Calculated properties

When the reaction CH3CH2CH2* → CH3CH2CH* + H* on Ru(10-15) is calculated with RPBE//rev-vdW-DF2 (remark: not checked against measurements), the reaction energy for separately adsorbed reactants and products is -0.18 eV.

We ran RPBE//r2SCAN+rVV10 on the reaction O-Ru(EtCp)* + O3 → O-Ru(EtCpO3)* (oxidant's insertion; following O-H* + Ru(EtCp)(dmpd) → O-Ru(EtCp)* + Hdmpd; the grafted Ru is bonded to one O and one OH of the surface; dmpd = 2,4-dimethylpentadienyl) on α-cristobalite SiO2(101) with 4.9 single silanols per nm² (1.63 nm² cell) (remark: not checked against measurements) and found that its reaction energy with the separated reactants as the zero of energy, to the product is -0.14 eV.